At the DFT (PBEsol) level, orthorhombic LiAuTe (Cmcm) (remark: doubtful) shows a volume of 22.8 Å3/atom.
According to MACE-MPA-0 (machine-learned potential), tetragonal Ni2AsBr (P-4m2) has a formation enthalpy of -0.04 eV per atom.
According to DFT (PBE), AgCo2Ni (I4/mmm) (on the lattice of FeCo2Ni) has a magnetic moment of 0.94 μB per atom.
According to DFT-LDA, rhombohedral Zn5STe4 (R3m) has a formation enthalpy of -0.33 eV per atom.